Simulation summary

amorphous Al2O3 surface with an OH density of 7.2 nm⁻², reaction Mo(CO)6 → Mo(CO)5* + CO at a full inhibitor layer of 1,2,4-triazole (bound by triazole + OH* → C2H2N3* + H2O; 2.7 per nm²), 1.11 nm² cell, gas at 10 Pa; transition-state theory on r²SCAN+rVV10 (remark: not checked against measurements; one patch of a glass that a learned potential made; the slab has a lower form; with estimated vibrations); base-10 logarithm of the per-site net rate in s⁻¹ at 150 °C, assuming no competing reactions -10.3; base-10 logarithm of the per-site net rate in s⁻¹ at 250 °C, assuming no competing reactions -8.4; base-10 logarithm of the per-site net rate in s⁻¹ at 350 °C, assuming no competing reactions -7.2
amorphous HfO2 surface with an OH density of 6.7 nm⁻², reaction O-[C3H9Si]* + HfCp(NMe2)3 → O-Hf(C5H5)(NMe2)2* + [C3H9Si]NMe2 (HfCp(NMe2)3 = (cyclopentadienyl)tris(dimethylamido)hafnium) at a full inhibitor layer of (dimethylamino)trimethylsilane (bound by SiMe3(NMe2) + H* → SiC3H9* + C2H7N; 2.5 per nm²), less one molecule per cell,, 1.19 nm² cell, gas at 10 Pa; transition-state theory on r²SCAN+rVV10 (remark: not checked against measurements; from a constrained structure, not a true saddle; one patch of a glass that a learned potential made; other bonds change too; the true top may be higher; with estimated vibrations); base-10 logarithm of the per-site net rate in s⁻¹ at 150 °C, assuming no competing reactions -14.6; base-10 logarithm of the per-site net rate in s⁻¹ at 250 °C, assuming no competing reactions -12.8; base-10 logarithm of the per-site net rate in s⁻¹ at 350 °C, assuming no competing reactions -11.5
amorphous Ta2O5 surface with an OH density of 4.7 nm⁻², reaction Ru(tmm)(CO)3 → Ru(tmm)(CO)2* + CO (Ru(tmm)(CO)3 = tricarbonyl(trimethylenemethane)ruthenium) at a full inhibitor layer of ethanol (bound by EtOH + OH* → C2H5O* + H2O; 4.7 per nm²), 1.27 nm² cell, gas at 10 Pa; transition-state theory on optB88-vdW//r²SCAN+rVV10 (remark: not checked against measurements; a surface atom is drawn up, over an unknown barrier; from a constrained structure, not a true saddle; one patch of a glass that a learned potential made; the final products' energy is unknown; the slab has a lower form; with estimated vibrations); base-10 logarithm of the per-site net rate in s⁻¹ at 150 °C, assuming no competing reactions -35.5; base-10 logarithm of the per-site net rate in s⁻¹ at 250 °C, assuming no competing reactions -28.9; base-10 logarithm of the per-site net rate in s⁻¹ at 350 °C, assuming no competing reactions -24.4
W native oxide, modeled as a-WO3 with 4.1 OH/nm², reaction O-[C3H9Si]* + MoCl5 → O-MoCl4* + [C3H9Si]Cl at a full inhibitor layer of (dimethylamino)trimethylsilane (bound by SiMe3(NMe2) + H* → SiC3H9* + C2H7N; 2.7 per nm²), 1.46 nm² cell, gas at 10 Pa; transition-state theory on rev-vdW-DF2//r²SCAN+rVV10 (remark: not checked against measurements; a surface atom is drawn up, over an unknown barrier; an unconfirmed saddle; one patch of a glass that a learned potential made; with estimated vibrations); base-10 logarithm of the per-site net rate in s⁻¹ at 250 °C, assuming no competing reactions -19.5; base-10 logarithm of the per-site net rate in s⁻¹ at 400 °C, assuming no competing reactions -15.5; base-10 logarithm of the per-site net rate in s⁻¹ at 550 °C, assuming no competing reactions -13.0
bare W(110), reaction Hf(NEtMe)4 → C12H31HfN4* + H* (by C-H scission; Hf(NEtMe)4 = tetrakis(ethylmethylamido)hafnium) at a full inhibitor layer of butanal (bound by butanal → C4H7O* + ½ H2; 4.0 per nm²), less one molecule per cell,, 1.48 nm² cell, gas at 10 Pa; transition-state theory on rev-vdW-DF2//r²SCAN+rVV10 (remark: not checked against measurements; a product has no bond to the surface, and might desorb; assumes that the H is carried off; with estimated vibrations); base-10 logarithm of the per-site net rate in s⁻¹ at 150 °C, assuming no competing reactions -4.6; base-10 logarithm of the per-site net rate in s⁻¹ at 250 °C, assuming no competing reactions -5.2; base-10 logarithm of the per-site net rate in s⁻¹ at 350 °C, assuming no competing reactions -5.5
amorphous SiO2 with a methylated surface, used as a model of SiOCH, having 2.8 Si-CH3 and 1.4 OH per square nanometer, reaction O-[C4H12NSi]* + MoO2Cl2 → O-MoOCl2(O[C4H12NSi])* at a full inhibitor layer of bis(dimethylamino)dimethylsilane (bound by SiMe2(NMe2)2 + H* → SiC4H12N* + C2H7N; 0.7 per nm²), 1.45 nm² cell, gas at 10 Pa; transition-state theory on HSE06-D3(BJ)//r²SCAN+rVV10 (remark: not checked against measurements; from a constrained structure, not a true saddle; one patch of a glass that a learned potential made; the product can fall back, so it assumes a further step that takes 1 s; the slab may have a lower form; with estimated vibrations); base-10 logarithm of the per-site net rate in s⁻¹ at 250 °C, assuming no competing reactions -12.9; base-10 logarithm of the per-site net rate in s⁻¹ at 400 °C, assuming no competing reactions -10.8; base-10 logarithm of the per-site net rate in s⁻¹ at 550 °C, assuming no competing reactions -11.2
a-Si3N4 with 4.3 NH2/nm² and 4.3 NH/nm², reaction N-H* + WCl5 → N-WCl4* + HCl at a full inhibitor layer of acetic acid (bound by AcOH + NH2* → C2H3O2* + NH3; 4.3 per nm²), less one molecule per cell,, 1.16 nm² cell, gas at 10 Pa; transition-state theory on optB88-vdW//r²SCAN+rVV10 (remark: not checked against measurements; an unconfirmed saddle; its edge-sharing tetrahedra may be unusually reactive; one patch of a glass that a learned potential made; the slab has a lower form; with estimated vibrations); base-10 logarithm of the per-site net rate in s⁻¹ at 250 °C, assuming no competing reactions -2.1; base-10 logarithm of the per-site net rate in s⁻¹ at 400 °C, assuming no competing reactions -1.9; base-10 logarithm of the per-site net rate in s⁻¹ at 550 °C, assuming no competing reactions -1.7
2×1 reconstruction of Si(100) with one NH2 and one H coadsorbed on each dimer and NH2 at the same end of every dimer in a row, reaction Si-H* + SiMe3(NMe2) → Si-NMe2* + SiHMe3 (SiMe3(NMe2) = (dimethylamino)trimethylsilane), 1.18 nm² cell, gas at 10 Pa; transition-state theory on optB88-vdW//r²SCAN+rVV10 (remark: r2SCAN+rVV10 missed its lab check on sticking probabilities; a higher saddle may lie on the way; an unconfirmed saddle; from a constrained structure, not a true saddle; with estimated vibrations); base-10 logarithm of the per-site net rate in s⁻¹ at 150 °C, assuming no competing reactions -14.8; base-10 logarithm of the per-site net rate in s⁻¹ at 250 °C, assuming no competing reactions -12.7; base-10 logarithm of the per-site net rate in s⁻¹ at 350 °C, assuming no competing reactions -11.2; base-10 logarithm of the per-site net rate in s⁻¹ at 450 °C, assuming no competing reactions -10.1
Cu2O(100) with 5.6 bridging OH per nm² (a model of copper's native oxide), reaction [C4H9O3P]H* + Ru(EtCp)2 → [C4H9O3P]Ru(EtCp)* + EtCpH (Ru(EtCp)2 = bis(ethylcyclopentadienyl)ruthenium) at a full inhibitor layer of butylphosphonic acid (bound by BuPO3H2 + OH* → PC4H10O3* + H2O; 5.6 per nm²), 1.43 nm² cell, gas at 10 Pa; transition-state theory on r²SCAN+rVV10 (remark: not checked against measurements; a surface atom is drawn up, over an unknown barrier; crowded by its periodic images; from a constrained structure, not a true saddle; the final products' energy is unknown; with estimated vibrations); base-10 logarithm of the per-site net rate in s⁻¹ at 150 °C, assuming no competing reactions -94.4; base-10 logarithm of the per-site net rate in s⁻¹ at 250 °C, assuming no competing reactions -76.4; base-10 logarithm of the per-site net rate in s⁻¹ at 350 °C, assuming no competing reactions -64.2
clean Ru(0001) surface, reaction [C4H9S]* + HfCpCl3 → Cl* + [C4H9S]Hf(C5H5)Cl2 (HfCpCl3 = trichloro(cyclopentadienyl)hafnium) at a full inhibitor layer of butanethiol (bound by BuSH → C4H9S* + ½ H2; 5.7 per nm²), 1.57 nm² cell, gas at 10 Pa; transition-state theory on rev-vdW-DF2//r²SCAN+rVV10 (remark: not checked against measurements; from a constrained structure, not a true saddle; the final products' energy is unknown; with estimated vibrations); base-10 logarithm of the per-site net rate in s⁻¹ at 150 °C, assuming no competing reactions -52.0; base-10 logarithm of the per-site net rate in s⁻¹ at 250 °C, assuming no competing reactions -42.4; base-10 logarithm of the per-site net rate in s⁻¹ at 350 °C, assuming no competing reactions -35.9
clean Cu(111) surface, reaction MoCp2H2 → MoH(C5H5)2* + H* (MoCp2H2 = bis(cyclopentadienyl)dihydridomolybdenum), 0.88 nm² cell, gas at 10 Pa; transition-state theory on rev-vdW-DF2//r²SCAN+rVV10 (remark: this method missed its lab check on sticking probabilities; assumes that the H is carried off); base-10 logarithm of the per-site net rate in s⁻¹ at 150 °C, assuming no competing reactions 4.2; base-10 logarithm of the per-site net rate in s⁻¹ at 250 °C, assuming no competing reactions 4.1; base-10 logarithm of the per-site net rate in s⁻¹ at 350 °C, assuming no competing reactions 3.9; base-10 logarithm of the per-site net rate in s⁻¹ at 450 °C, assuming no competing reactions 3.5
clean Mo(110) surface, reaction Mo(C6H6)2 → C12H11Mo* + H* (by C-H scission) at a full inhibitor layer of acetic acid (bound by AcOH → C2H3O* + O* + ½ H2; 3.9 per nm²), less one molecule per cell,, 1.54 nm² cell, gas at 10 Pa; transition-state theory on r²SCAN+rVV10 (remark: not checked against measurements; a spectator ligand has slipped on or left its metal; a structure isn't fully relaxed; an unconfirmed saddle; assumes that the H is carried off; the inhibitors move aside, over an unknown barrier; with estimated vibrations); base-10 logarithm of the per-site net rate in s⁻¹ at 150 °C, assuming no competing reactions 4.2; base-10 logarithm of the per-site net rate in s⁻¹ at 250 °C, assuming no competing reactions 4.2; base-10 logarithm of the per-site net rate in s⁻¹ at 350 °C, assuming no competing reactions 4.1
hydroxylated monoclinic ZrO2(-111), with 4.5 bridging OH per nm², reaction HfCp(OMe)3 → Hf(C5H5)(OMe)2* + OMe* (with one of the surface's OH pulled off it and onto the Hf; HfCp(OMe)3 = (cyclopentadienyl)trimethoxohafnium), 1.33 nm² cell, gas at 10 Pa; transition-state theory on optB88-vdW//r²SCAN+rVV10 (remark: r2SCAN+rVV10 missed its lab check on sticking probabilities; includes a rearrangement of the surface; the product can fall back, so it assumes a further step that takes 1 s; the product is barely a minimum; with estimated vibrations); base-10 logarithm of the per-site net rate in s⁻¹ at 150 °C, assuming no competing reactions -10.4; base-10 logarithm of the per-site net rate in s⁻¹ at 250 °C, assuming no competing reactions -8.2; base-10 logarithm of the per-site net rate in s⁻¹ at 350 °C, assuming no competing reactions -6.7; base-10 logarithm of the per-site net rate in s⁻¹ at 450 °C, assuming no competing reactions -5.6
pristine TiN(100), reaction RuCp2 → C10H9Ru* + H* (by C-H scission, on the surface's metal atoms; RuCp2 = bis(cyclopentadienyl)ruthenium) at a full inhibitor layer of butanethiol (bound by BuSH → C4H9S* + ½ H2; 5.6 per nm²), 1.78 nm² cell, gas at 10 Pa; transition-state theory on r²SCAN+rVV10 (remark: not checked against measurements; from a constrained structure, not a true saddle; the final products' energy is unknown; the inhibitors move aside, over an unknown barrier; the reference layer relaxed to a lower form; with estimated vibrations); base-10 logarithm of the per-site net rate in s⁻¹ at 150 °C, assuming no competing reactions -64.6; base-10 logarithm of the per-site net rate in s⁻¹ at 250 °C, assuming no competing reactions -52.2; base-10 logarithm of the per-site net rate in s⁻¹ at 350 °C, assuming no competing reactions -43.7
amorphous TiO2 surface with an OH density of 4.1 nm⁻², reaction MoOCl4 → MoOCl3* + Cl*, 1.46 nm² cell, gas at 10 Pa; transition-state theory on HSE06-D3(BJ)//r²SCAN+rVV10 (remark: r2SCAN+rVV10 missed its lab check on sticking probabilities; a lower path may exist; one patch of a glass that a learned potential made; the product can fall back, so it assumes a further step that takes 1 s); base-10 logarithm of the per-site net rate in s⁻¹ at 150 °C, assuming no competing reactions 4.0; base-10 logarithm of the per-site net rate in s⁻¹ at 250 °C, assuming no competing reactions 1.7; base-10 logarithm of the per-site net rate in s⁻¹ at 350 °C, assuming no competing reactions -0.8; base-10 logarithm of the per-site net rate in s⁻¹ at 450 °C, assuming no competing reactions -2.7
pristine NiAl(110), reaction MoCl5 → MoCl4* + Cl* at a full inhibitor layer of aniline (bound by aniline → C6H6N* + ½ H2; 4.3 per nm²), 0.92 nm² cell, gas at 10 Pa; transition-state theory on rev-vdW-DF2//r²SCAN+rVV10 (remark: not checked against measurements; from a constrained structure, not a true saddle; the adsorbed precursor is ionized, so this holds only at about one per cell; the inhibitors move aside, over an unknown barrier; the product can fall back, so it assumes a further step that takes 1 s; the top may be a constrained point on the way into the layer; with estimated vibrations); base-10 logarithm of the per-site net rate in s⁻¹ at 250 °C, assuming no competing reactions -16.7; base-10 logarithm of the per-site net rate in s⁻¹ at 400 °C, assuming no competing reactions -13.1; base-10 logarithm of the per-site net rate in s⁻¹ at 550 °C, assuming no competing reactions -11.8